Computed values

Compound & Symmetry & System & Functional & Remark & Result \\
\hline
monoclinic ZrO2 & P21/c & Ga on Zr's site next to Nb on Zr's site, charge 0 & r²SCAN & such values missed their lab check & initial-state O 1s core-level binding-energy shift relative to the perfect crystal (single atom 3.0 Å from the defect center, lower value of the 2 inequivalent sites at that distance) -0.11 eV; initial-state ΔE$_B$(O 1s) w.r.t. perfect crystal (one atom at r = 3.0 Å from defect center, higher-valued of 2 site types at this r) 0.36 eV; initial-state O 1s core-level binding-energy shift relative to the perfect crystal (single atom 3.2 Å from the defect center, lower value of the 2 inequivalent sites at that distance) -0.15 eV; initial-state ΔE$_B$(O 1s) w.r.t. perfect crystal (one atom at r = 3.2 Å from defect center, higher-valued of 2 site types at this r) 0.13 eV; initial-state O 1s core-level binding-energy shift relative to the perfect crystal (single atom 3.8 Å from the defect center, lower value of the 2 inequivalent sites at that distance) -0.17 eV; initial-state ΔE$_B$(O 1s) w.r.t. perfect crystal (one atom at r = 3.8 Å from defect center, higher-valued of 2 site types at this r) 0.23 eV \\
baddeleyite-type HfO$_2$ & - & (Cu$_{i}$ + Mg$_{Hf}$) complex, net charge -3 e & r²SCAN & such values missed their lab check & ΔE$_B$(O 1s) w.r.t. perfect bulk (initial-state approx., 1 atom, 1.6 Å from defect center) -0.92 eV; ΔE$_B$(O 1s) w.r.t. perfect bulk (initial-state approx., 1 atom, 1.7 Å from defect center) -0.53 eV; ΔE$_B$(O 1s) w.r.t. perfect bulk (initial-state approx., 1 atom, 2.4 Å from defect center) -1.00 eV; ΔE$_B$(O 1s) w.r.t. perfect bulk (initial-state approx., 1 atom, 2.5 Å from defect center) -0.94 eV; ΔE$_B$(O 1s) w.r.t. perfect bulk (initial-state approx., 1 atom, 2.9 Å from defect center) -0.99 eV; initial-state O 1s core-level binding-energy shift relative to the perfect crystal (single atom 3.1 Å from the defect center, lower value of the 2 inequivalent sites at that distance) -0.80 eV \\
rhombohedral perovskite LaAlO$_3$ & - & (Va$_{O}$ + Va$_{O}$) complex, net charge +2 e & r²SCAN & such values missed their lab check & initial-state O 1s core-level binding-energy shift relative to the perfect crystal, averaged over 2 atoms 3.9 Å from the defect center 0.44 eV \\
β-Ga$_2$O$_3$ & #12 & (Mg$_{Ga}$ + Cl$_{O}$) complex, defect charge 0, 6-fold Ga site (Ga–O 1.94–2.07 Å) and 3-fold O site (O–Ga 1.84–1.94 Å) & r²SCAN & such values missed their lab check & O 1s BE(defective) − BE(pristine), initial state only, single atom, 2nd highest value of 3 kinds of site at 3.2 Å from the defect centre -0.08 eV; initial-state ΔE$_B$(O 1s), defective minus perfect crystal, for a single atom 3.2 Å from the defect centre (highest signed value of 3 site types there) 0.01 eV; initial-state O 1s core-level binding energy shift relative to pristine bulk for an atom 3.9 Å from the defect center (3rd highest value among 3 inequivalent site types at that distance) -0.06 eV; O 1s BE(defective) − BE(pristine), initial state only, single atom, 2nd highest value of 3 kinds of site at 3.9 Å from the defect centre 0.23 eV; initial-state ΔE$_B$(O 1s), defective minus perfect crystal, for a single atom 3.9 Å from the defect centre (highest signed value of 3 site types there) 0.30 eV \\
cubic Y2O3 & Ia-3 & vacancy of O next to a vacancy of O, charge 0 & r²SCAN & such values missed their lab check & ΔE$_B$(O 1s) w.r.t. perfect bulk (initial-state approx., 1 atom, 3.3 Å from defect center) -0.01 eV; oxygen 1s initial-state chemical shift in binding energy, referenced to the perfect lattice and averaged over the 2 atoms in the lower-valued of 2 distinct sets lying 3.5 Å from the centre of the defect 0.06 eV; initial-state O 1s core-level binding energy shift relative to the pristine crystal, averaged over 2 atoms at 3.5 Å from the defect center (higher value of 2 inequivalent site types at that distance) 0.12 eV; initial-state O 1s core-level binding-energy shift relative to the perfect crystal, averaged over 2 atoms 4.2 Å from the defect center 0.01 eV; initial-state O 1s core-level binding-energy shift relative to the perfect crystal, averaged over 2 atoms 4.3 Å from the defect center 0.06 eV; initial-state O 1s core-level binding-energy shift relative to the perfect crystal, averaged over 2 atoms 5.9 Å from the defect center 0.08 eV \\
ordered Hf$_{0.5}$Zr$_{0.5}$O$_2$ & #7 & (N$_{O}$ + La$_{Zr}$) complex, polar orthorhombic phase, alternating Hf/Zr (001) layers, charge state +2, O site coordinated by 2 Hf (2.04–2.13 Å) and 1 Zr (2.17 Å) & r²SCAN & such values missed their lab check & ΔE$_B$(O 1s) w.r.t. perfect bulk (initial-state approx., 1 atom, 2.9 Å from defect center) 0.43 eV; ΔE$_B$(O 1s) w.r.t. perfect bulk (initial-state approx., 1 atom, 3.0 Å from defect center) -0.16 eV; initial-state O 1s core-level binding-energy shift relative to the perfect crystal (single atom 3.3 Å from the defect center, lower value of the 2 inequivalent sites at that distance) 0.29 eV; initial-state ΔE$_B$(O 1s) w.r.t. perfect crystal (one atom at r = 3.3 Å from defect center, higher-valued of 2 site types at this r) 0.49 eV; ΔE$_B$(O 1s) w.r.t. perfect bulk (initial-state approx., 1 atom, 3.7 Å from defect center) -0.10 eV; initial-state O 1s core-level binding-energy shift relative to the perfect crystal (single atom 3.8 Å from the defect center, lower value of the 2 inequivalent sites at that distance) 0.28 eV \\
zircon-type HfSiO$_4$ & - & (Va$_{O}$ + Y$_{Hf}$) complex, net charge +1 e & r²SCAN & such values missed their lab check & initial-state ΔE$_B$(O 1s) w.r.t. perfect crystal (one atom at r = 3.2 Å from defect center, higher-valued of 2 site types at this r) 0.41 eV; ΔE$_B$(O 1s) w.r.t. perfect bulk (initial-state approx., 1 atom, 3.3 Å from defect center) 0.43 eV; initial-state O 1s core-level binding-energy shift relative to the perfect crystal, averaged over 2 atoms 3.4 Å from the defect center 0.21 eV; ΔE$_B$(Si 2p) w.r.t. perfect bulk (initial-state approx., 1 atom, 3.5 Å from defect center) 0.76 eV; ΔE$_B$(O 1s) w.r.t. perfect bulk (initial-state approx., 1 atom, 3.5 Å from defect center) 0.84 eV; ΔE$_B$(O 1s) w.r.t. perfect bulk (initial-state approx., 1 atom, 4.5 Å from defect center) 0.45 eV \\
alpha-SnO & - & (H$_{i}$ + N$_{O}$) complex, net charge 0 e & r²SCAN & such values missed their lab check & ΔE$_B$(O 1s) w.r.t. perfect bulk (initial-state approx., 1 atom, 5.5 Å from defect center) -0.10 eV \\